Simulation summary

monoclinic (P21/c) HfO2 with Sc on 6.25% of the cation sites and compensating vacancies on 1.56% of the O sites, clamped to the polar phase's (111) plane at +2% biaxial strain, in its own lowest orientation, one quasi-random Hf30Sc2O63 cell; r2SCAN+rVV10 (remark: not checked against measurements); mean static dielectric constant at fixed strain: 18.1; out-of-plane static permittivity at fixed strain, long axis about 55° and twofold axis about 55° from the film normal, with the normal inside the obtuse monoclinic angle: 18.7; one third of the trace of the optical dielectric tensor: 4.68; smallest principal component of the clamped static dielectric tensor: 15.4; intermediate principal value of the clamped static dielectric tensor: 19.0; largest principal low-frequency dielectric constant, clamped (fixed strain): 19.9
polar orthorhombic (Pca21) ZrO2 with N on 3.12% of the anion sites and compensating vacancies on 1.56% of the O sites, (001) film at +2% biaxial strain, Zr32O61N2 cell; r2SCAN meta-GGA (remark: not checked against measurements); mean static dielectric constant at fixed strain: 28.3; ε_zz^S (static, z along the film normal): 30.1; one third of the trace of the optical dielectric tensor: 5.10; clamped static relative permittivity along a (long axis): 23.1; static dielectric constant along b at fixed strain: 31.6; clamped static relative permittivity along the polar axis c: 30.1
tetragonal P42/nmc HfO2 with Si and Ce substituting 6.25% and 6.25% of the cations, respectively, zero pressure, one Hf28Si2Ce2O64 SQS; DFT (PBEsol) (remark: the same calculation in r2SCAN+rVV10 missed its lab check; the tetragonal cell is distorted, and is tetragonal only on average; the cell is held, and may deform if free; linear only in small fields); mean static dielectric constant at fixed strain: 50.5; smallest principal component of the clamped static dielectric tensor: 20.9; intermediate principal value of the clamped static dielectric tensor: 59.6; largest principal low-frequency dielectric constant, clamped (fixed strain): 71.1
tetragonal (P42/nmc) HfO2 with Ce on 12.5% of the cation sites, with the dopants filling adjacent cation planes in turn, normal to the polar phase's b axis, stress-free, Hf28Ce4O64 cell; HSE06 hybrid DFT (remark: the same calculation in r2SCAN+rVV10 missed its lab check; functionals disagree widely); mean static dielectric constant at fixed strain: 85.3; smallest principal component of the clamped static dielectric tensor: 20.3; intermediate principal value of the clamped static dielectric tensor: 111.8; largest principal low-frequency dielectric constant, clamped (fixed strain): 123.8
polar orthorhombic (Pca21) HfO2 with N on 3.12% of the anion sites and F on 3.12% of the anion sites, Hf32O60N2F2 supercell, zero stress; r2SCAN meta-GGA; mean static dielectric constant at fixed strain: 21.4; clamped static relative permittivity along a (long axis): 19.2; static dielectric constant along b at fixed strain: 22.5; clamped static relative permittivity along the polar axis c: 22.4
monoclinic Hf0.5Zr0.5O2, space group P21/c, doped with iron (6.25% of cation sites) and containing 1.56% compensating oxygen vacancies, zero pressure, one Hf15Zr15Fe2O63 SQS; HSE06 hybrid DFT; mean static dielectric constant at fixed strain: 18.3; smallest principal component of the clamped static dielectric tensor: 15.9; intermediate principal value of the clamped static dielectric tensor: 19.0; largest principal low-frequency dielectric constant, clamped (fixed strain): 20.1
Sn-doped monoclinic Hf0.5Zr0.5O2 (P21/c) with 18.8% of cation sites substituted, zero pressure, one Hf13Zr13Sn6O64 SQS; HSE06 hybrid DFT; mean static dielectric constant at fixed strain: 18.6; smallest principal component of the clamped static dielectric tensor: 15.0; intermediate principal value of the clamped static dielectric tensor: 19.0; largest principal low-frequency dielectric constant, clamped (fixed strain): 22.0
Pca2₁ HfO2 with 12.5% Tm on cation sites, compensated by vacancies on 3.12% of O sites, zero pressure, one Hf28Tm4O62 SQS; r2SCAN meta-GGA; mean static dielectric constant at fixed strain: 22.1; clamped static relative permittivity along a (long axis): 19.2; static dielectric constant along b at fixed strain: 22.6; clamped static relative permittivity along the polar axis c: 24.4
monoclinic (P21/c) HfO2 with Al on 12.5% of the cation sites and compensating vacancies on 3.12% of the O sites, with the dopants filling adjacent cation planes in turn, normal to the polar phase's c axis, stress-free, Hf28Al4O62 cell; r2SCAN+rVV10; mean static dielectric constant at fixed strain: 17.0; smallest principal component of the clamped static dielectric tensor: 14.4; intermediate principal value of the clamped static dielectric tensor: 17.0; largest principal low-frequency dielectric constant, clamped (fixed strain): 19.6
monoclinic (P21/c) HfO2 with Te on 3.12% of the cation sites, stress-free, one quasi-random Hf31TeO64 cell; HSE06 hybrid DFT; mean static dielectric constant at fixed strain: 17.5; smallest principal component of the clamped static dielectric tensor: 14.9; intermediate principal value of the clamped static dielectric tensor: 18.1; largest principal low-frequency dielectric constant, clamped (fixed strain): 19.4
Ce-doped monoclinic HfO2 (P21/c) with 12.5% of cation sites substituted, zero pressure, one Hf28Ce4O64 SQS; DFT (PBEsol); mean static dielectric constant at fixed strain: 20.1; smallest principal component of the clamped static dielectric tensor: 17.1; intermediate principal value of the clamped static dielectric tensor: 20.5; largest principal low-frequency dielectric constant, clamped (fixed strain): 22.7
tetragonal P42/nmc Hf0.5Zr0.5O2 with Ga and Ta substituting 3.12% and 3.12% of the cations, respectively, zero pressure, one Hf15Zr15GaTaO64 SQS; r2SCAN+rVV10 (remark: this method missed its lab check); mean static dielectric constant at fixed strain: 57.6; smallest principal component of the clamped static dielectric tensor: 17.9; intermediate principal value of the clamped static dielectric tensor: 66.0; largest principal low-frequency dielectric constant, clamped (fixed strain): 89.0